Simulation summary

Formula, Symmetry, Case, Functional, Volume [Å³/atom]
monoclinic ordered W0.75Mo0.25Se0.75Te1.25, Pm, +1.6% strain applied along the [010] axis, LDA, 23.0